DFT results

Crystal & Space group & Case & Method & Remark & Fermi-contact hyperfine coupling a for silicon-29 [MHz] & ²⁹Si anisotropic HFCC A_aniso (A∥ = A_iso + 2A_aniso) [MHz] \\
\hline
diamond cubic silicon & Fd-3m & substitutional Te dopant paired with F in an interstitial position, charge 0, spin 1/2, about C3v symmetry, nucleus: Si with 4 Si at 2.35 to 2.36 Å, 3.68 Å from the atom with the most spin, mean of 6 alike & r2SCAN on HSE06 geometries & the cell is far too small for this state; sensitive to the k-mesh; the isotropic part lacks core polarization & -12.8 & -0.68 \\